DFT results

DFT (r2SCAN) gives the (110) surface of Nd3Ni2In2Sn5 (space group Cmmm) (no spin) a vacuum work function of 4.13 eV.
DFT (r2SCAN) predicts that MgZrN2 (space group I41/amd, #141) has a shear modulus of 143 GPa and a tensile modulus of 345 GPa.
DFT (r2SCAN) gives helium in an interstitial position in NaRhPtSi (space group Cmcm, #63) an interstitial helium binding energy of -1.15 eV, a relaxation volume of one He interstitial of -5.0 Å^3 and a difference in total cell magnetic moment (with minus without one interstitial He atom) of 0.00 μ_B.
DFT (r2SCAN) predicts that the (100) surface of YIn2(PO4)3 (space group Imma) has a specific surface energy of 0.66 J m⁻².
DFT (r2SCAN) gives Mg4Pd3Sb4 (space group P-43m, #215) a V/N of 22.1 A^3/atom.
r2SCAN+rVV10 gives InSb2Se6 (space group P-31m, #162) a total magnetic moment per atom of 0.00 μ_B/atom.
DFT (r2SCAN) predicts that CaAl2SiO6 (space group P21/c, #14) has a shear modulus of 84 GPa and a tensile modulus of 210 GPa.
DFT (r2SCAN) gives Ti7N8 (space group R-3m, #166) a formation energy from the elements of -1.72 eV/atom.
r2SCAN+D4 predicts that Ta3Nb2O11ClF (space group Cmcm, #63) has a V/N of 14.9 A^3/atom.
the tool for HSE06 with many-body dispersion gives Nb2SiSe4Cl3 (space group R3, #146) (scheme: MBD-FI, parts: layers) an exfoliation energy E_exf at the HSE06 level with no vdW term of -2.2 meV Å⁻².
HSEsol predicts that CsNaTe (space group P4/nmm, #129) has a calculated energy band gap of 2.83 eV.
r2SCAN+U gives Cu2NiMn3O8 (space group P4332, #212) a density of 5.59 g/cm³ and an energy relative to the most stable decomposition products of 2 meV/atom.
DFT (r2SCAN) predicts that MgBe2N2 (space group P-3m1, #164) has a formation energy from the elements of -1.21 eV/atom.
DFT (r2SCAN) gives rhodium monoboride (RhB) (space group P-6m2, #187) a formation energy from the elements of -0.28 eV/atom.
DFT (r2SCAN) gives the (1 0 0) surface plane of PdSn7Si16O48 (space group P2, #3) (remark: may be polar) a specific surface energy of 1.41 J m⁻².
DFT (r2SCAN) gives thallium bismuth disulfide (TlBiS2) (space group Fd-3m, #227) a shear modulus of 25 GPa and a tensile modulus of 65 GPa.
DFT (r2SCAN) predicts that Ag2Ge13O24 (space group Pm, #6) has a formation energy from the elements of -1.65 eV/atom.
DFT (r2SCAN) gives the (1 1 -2) surface plane of Cu2CdSiTeSe3 (space group Cm, #8) a specific surface energy of 0.41 J m⁻².
hybrid DFT (HSE06) predicts that a neutral oxygen vacancy defect in Li2Mg3ZrO6 (space group Fddd, #70) has a total magnetic moment change ΔM upon vacancy formation of 0.00 μ_B.
DFT (r2SCAN) gives the (100) surface of Rh4GeO8 (space group F-43m) a specific surface energy of 0.77 J m⁻².
r2SCAN+rVV10 predicts that K2PtO2 (space group I4/mmm, #139) has a formation energy from the elements of -1.19 eV/atom.
DFT (r2SCAN) gives MgSb2S4 (space group Pnma, #62) a density of 4.01 g/cm³, an energy relative to the most stable decomposition products of 16 meV/atom and an atomization energy per atom of 3.35 eV/atom.
RPBE predicts that the (0 1 1) surface plane of Y2OsPtAl2 (space group Pmc21, #26) (remark: on the Y2Os side of (011), next to Os and Y) has a dissociative adsorption barrier of gas-phase N2 (RPBE) of 0.34 eV, a DFT-RPBE N2 dissociation barrier relative to the adsorbed molecule of 1.22 eV, a RPBE transition-state energy for N2 dissociation of 0.34 eV and a final-state energy E_FS for N2 dissociation (adjacent fragments, RPBE) of -0.33 eV.
DFT (r2SCAN) gives BaThCuZnSi2 (space group P3m1, #156) a calculated energy band gap of 0.00 eV.
r2SCANh gives Tl2Cu7Mg16Al7Se32 (space group P-42m, #111) a calculated energy band gap of 1.38 eV.
r2SCAN+rVV10 predicts that a neutral Te vacancy in NaBiTeS (space group P4/nmm) (Te-rich) has an E_f of 1.83 eV.
DFT (r2SCAN) gives the (0 1 0) surface plane of Cs3ErAs2 (space group Pccm, #49) (remark: 4f levels left out) an ionization potential of 1.61 eV.
r2SCAN+rVV10 predicts that Pd3Pb3Bi4 (space group I4/m, #87) has a shear modulus of 19 GPa and a tensile modulus of 51 GPa.
r2SCAN+rVV10 gives KGa3Cl8 (space group P2/c, #13) a shear modulus of 7 GPa and a tensile modulus of 18 GPa.
DFT (r2SCAN) gives the (0 1 0) surface plane of KTlAl2As4S10 (space group P1, #1) a specific surface energy of 0.38 J m⁻².
DFT (r2SCAN) predicts that the (10-14) surface plane of KInO2 (space group R-3m, #166) has a specific surface energy of 0.59 J m⁻².
DFT (r2SCAN) predicts that Ta2Bi (space group P4/nmm) has a density of 13.75 g/cm³, an energy relative to the most stable decomposition products of 25 meV/atom, an atomization energy per atom of 6.05 eV/atom and an electronic density of states at the Fermi level N(E_F) of 0.47 per eV per atom.